At the r2SCAN shifted to the HSE06 gap level, Ir2Na3O6 (No. 148) shows a long-wavelength index of refraction of 3.25 and a n(589 nm) of 1.82.

At the r2SCAN+U shifted to the HSE06 gap level, RuCoCa2O6 (No. 2) shows a long-wavelength index of refraction of 2.60, an electronic contribution to the dielectric constant of 6.74, a n(589 nm) of 3.01, a long-wavelength birefringence of 0.215, a Δn(589 nm) of 0.537 and a direct-transition absorption onset at α = 1 × 10⁴ cm⁻¹ of 2.34 eV.

According to r2SCAN+rVV10 shifted to the HSE06 gap, SnPuK2Br8 (No. 10) has a long-wavelength index of refraction of 3.85 and a direct-transition absorption onset at α = 10 × 10⁴ cm⁻¹ of 3.41 eV.

At the r2SCAN+rVV10 shifted to the HSE06 gap level, BiCa5P2 (No. 140) shows a long-wavelength index of refraction of 3.16, an electronic contribution to the dielectric constant of 10.0, a n(589 nm) of 3.27, a long-wavelength birefringence of 0.171, a Δn(589 nm) of 0.152 and a direct-transition absorption onset at α = 1 × 10⁴ cm⁻¹ of 1.11 eV.

According to r2SCAN+U+rVV10 shifted to the HSE06 gap, Fe2Rb2Cl7 (No. 12) has a long-wavelength index of refraction of 1.99, an electronic contribution to the dielectric constant of 4.14, a n(589 nm) of 1.30, a long-wavelength birefringence of 0.922, a Δn(589 nm) of 1.337 and a direct-transition absorption onset at α = 1 × 10⁴ cm⁻¹ of 1.25 eV.

According to r2SCAN+U+rVV10 shifted to the HSE06 gap, FeCaCl6 (No. 15) has a long-wavelength index of refraction of 2.12, an electronic contribution to the dielectric constant of 4.60, a n(589 nm) of 2.74, a long-wavelength birefringence of 0.659, a Δn(589 nm) of 2.149 and a direct-transition absorption onset at α = 1 × 10⁴ cm⁻¹ of 1.63 eV.

According to r2SCAN shifted to the HSE06 gap, NaPtO5S (No. 15) has a long-wavelength index of refraction of 2.78 and a n(589 nm) of 1.37.

According to r2SCAN shifted to the HSE06 gap, RuYbRa2O6 (No. 225) has a long-wavelength index of refraction of 2.32, an electronic contribution to the dielectric constant of 5.38, a n(589 nm) of 2.56, a direct-transition absorption onset at α = 1 × 10⁴ cm⁻¹ of 2.28 eV, a calculated absorption onset relative to the band gap of 0.05 eV and a direct-transition absorption onset at α = 10 × 10⁴ cm⁻¹ of 2.45 eV.

According to r2SCAN+U shifted to the HSE06 gap, U2Lu3O10 (No. 12) has a long-wavelength index of refraction of 2.52 and a n(589 nm) of 2.17.

At the r2SCAN+rVV10 shifted to the HSE06 gap level, RuKBr5 (No. 2) shows a long-wavelength index of refraction of 2.58, an electronic contribution to the dielectric constant of 6.66, a n(589 nm) of 3.47, a long-wavelength birefringence of 0.235, a Δn(589 nm) of 0.948 and a direct-transition absorption onset at α = 1 × 10⁴ cm⁻¹ of 1.27 eV.

At the r2SCAN shifted to the HSE06 gap level, AgBF4Cl (No. 129) shows a long-wavelength index of refraction of 3.05 and a n(589 nm) of 1.21.

According to r2SCAN shifted to the HSE06 gap, Pa2AcCeO8 (No. 119) has a long-wavelength index of refraction of 2.41, an electronic contribution to the dielectric constant of 5.84, a n(589 nm) of 1.72, a long-wavelength birefringence of 0.259, a Δn(589 nm) of 1.120 and a direct-transition absorption onset at α = 1 × 10⁴ cm⁻¹ of 1.80 eV.

At the r2SCAN shifted to the HSE06 gap level, sodium iron arsenide (No. 129) shows a long-wavelength index of refraction of 3.22, an electronic contribution to the dielectric constant of 10.5, a n(589 nm) of 4.25, a long-wavelength birefringence of 0.743, a Δn(589 nm) of 1.778 and a direct-transition absorption onset at α = 1 × 10⁴ cm⁻¹ of 1.44 eV.